First-principles data

Formula  Space group  Case  Method  Result
intermetallic La₃Ru₄Sn₁₃(1 1 0) surface  Pm-3n, no. 223  terminated by a half layer of Ru₂Sn over 3 Sn  r²SCAN  outer atoms move out from slab middle (Ru) -0.52 Å; outer atoms move out from slab middle (Sn) -1.17 Å
lead titanium oxide PbTiO₃  P2/c, no. 13  (1 0 0) surface plane, terminated by a half layer of Pb over O  r²SCAN  outer atoms move out from slab middle (Pb) -0.51 Å
hafnium germanide HfGe  Fm-3m, no. 225  (1 1 1) surface plane, terminated by a half layer of Hf over Ge  r²SCAN  outer atoms move out from slab middle (Hf) -0.60 Å
ScVO₈Se₂(0 0 1) surface  P2₁/c, no. 14  terminated by O₂Se over O  r²SCAN  outer atoms move out from slab middle (Se) 0.03 Å
aluminum iridium oxide Al₂IrO₆  P4₂/mnm, no. 136  (1 0 0) surface plane, terminated by 3 O over Al₂Ir  r²SCAN  outer atoms move out from slab middle (O) 0.12 Å
yttrium platinum arsenide YPtAs  P6₃/mmc, no. 194  (0001) surface plane, terminated by a half layer of Y over Pt  r²SCAN  outer atoms move out from slab middle (Y) -0.43 Å
murchisite (Cr₅S₆)  -  (2-1-14) surface plane, terminated by 3 S over 5 Cr  r²SCAN  outer atoms move out from slab middle (S) -0.05 Å
gadolinium boride GdB₆  Pm-3m, no. 221  (1 1 1) surface plane, terminated by 3 B over Gd  r²SCAN  outer atoms move out from slab middle (B) -0.12 Å
barium lanthanum gold telluride BaLaAuTe₃  Cmcm, no. 63  (1 3 0) surface plane, terminated by Au over BaTe  r2SCAN+rVV10  outer atoms move out from slab middle (Au) -0.62 Å
manganese niobium oxide MnNb₃O₆  C2/m, no. 12  (1 0 -1) surface plane, terminated by 4 O over a half layer of Mn and Nb  r²SCAN  outer atoms move out from slab middle (O) -0.11 Å
Sr2GeN2  Cmce  (001) surface, ending in Ge over SrN  r²SCAN  outer atoms move out from slab middle (Ge) 0.01 Å
CoAs₂O₆(10-11) surface  P-31m, no. 162  terminated by O over O and As  r2SCAN+U  outer atoms move out from slab middle (O) -0.03 Å
GaSbO₄(1 3 1) surface  Cmmm, no. 65  terminated by O over O and GaSb  r²SCAN  outer atoms move out from slab middle (O) 0.10 Å
Ru₂Y₂O₇ pyrochlore(1 1 0) surface  -  terminated by a half layer of YRu over 2 O  r²SCAN  outer atoms move out from slab middle (Ru) -0.34 Å; outer atoms move out from slab middle (Y) -0.20 Å
β-AlF₃(1 1 0) surface  -  terminated by a half layer of Al₂F₂ over 4 F  r²SCAN  outer atoms move out from slab middle (Al) -0.77 Å; outer atoms move out from slab middle (F) 0.83 Å
α-Hf₂O₉P₂(0 0 1) surface  -  terminated by HfO₃ over OP  r²SCAN  outer atoms move out from slab middle (Hf) -0.32 Å